cubic ordered In0.25Al0.75Sb (#215) by r²SCAN+rVV10 -> ρ_calc 4.66 g/cc, energy relative to the most stable decomposition products 6 meV atom⁻¹, cohesive energy E_c 3.36 eV atom⁻¹